Q: What does r2SCAN shifted to the HSE06 gap give for LiCoN (Pnma)?
A: The theoretical blueshift of the absorption onset from the bandgap is 0.12 eV, the lowest photon energy with direct absorption coefficient α_dir ≥ 10 μm⁻¹ is 1.27 eV, the linear absorption coefficient (direct transitions, 589 nm) is 72 per μm and the ideal solar conversion efficiency of a 0.5 micron thick PV cell without phonon-assisted absorption is 28.9 %.